Computed values

formula, case, functional, distance between B and its nearest neighbor Zn in the -1 charge state [Å], "B off-site displacement, q = -1 [Å]", distance between B and its nearest neighbor Zn in the -2 charge state [Å], "B off-site displacement, q = -2 [Å]", distance between B and its nearest neighbor Zn in the -3 charge state [Å], "B off-site displacement, q = -3 [Å]"
ZnTe, B substituting for Te (B_Te), hybrid DFT (HSE06), 2.07, 0.23, 2.04, 0.10, 2.01, 0.06